{"formula": "intermetallic Mg4CuGa5", "sg": "I4", "xc": "r²SCAN", "quadrupole coupling size (Cu) [MHz]": 19.0, "highest NQR line (Cu) [MHz]": 9.52}